* Mg₅AsP₇ (Cm): r²SCAN+D4 (remark: doubtful) average ε_∞ 10.75, long-wavelength index of refraction (isotropic average) 3.279
* silver(I) hexafluoroantimonate (R3̄), pressurized to 3 GPa: AK13 average ε_∞ 2.260, long-wavelength index of refraction (isotropic average) 1.503
* Na₂CdSnSe₄ (I4̄), constrained to the Na₂CdSnS₄ lattice: DFT (PBEsol) average ε_∞ 5.662, long-wavelength index of refraction (isotropic average) 2.380, n_e − n_o 0.046
* BaSrMgP2 (Cm): r²SCAN+D4 average ε_∞ 7.216, long-wavelength index of refraction (isotropic average) 2.686